DFT results

Formula; Space group; Theory; Result
MgPd3P2; C2/m, monoclinic; r2SCAN meta-GGA; volume 15.7 Å³/atom
Sr2Co(SeO3)2Cl2; P21/c, monoclinic; r²SCAN+U; distance to the next valence band of its spin 0.00 eV
ScFe3Si2; P6/mmm, hexagonal; r2SCAN meta-GGA; formation energy -0.47 eV/atom
Hf3Ir2Zn; P4/mmm, tetragonal; r2SCAN meta-GGA; states at the Fermi level 0.56 per eV per atom
Fe3Ga2Si3; P-1; r2SCAN meta-GGA; "shear modulus 118 GPa; Young's modulus 283 GPa; Poisson ratio 0.20; density 6.67 g/cm³; hydrostatic bulk modulus 155 GPa; universal anisotropy index 0.14"
BaZn2Ga3; P6/mmm, hexagonal; r2SCAN meta-GGA; "colour CIELAB (L*) 84; colour CIELAB (a*) 0.00; colour CIELAB (b*) -5; colour CIELAB (C*) 5"
PtAg8; I4/mmm, tetragonal; r2SCAN meta-GGA; formation energy -0.01 eV/atom
Dy3CuSiSe7; P63, hexagonal; r2SCAN meta-GGA; "mean Bader basin volume (Dy) 16.6 Å³; mean Bader basin volume (Cu) 14.1 Å³; mean Bader basin volume (Si) 7.8 Å³; mean Bader basin volume (Se) 29.1 Å³"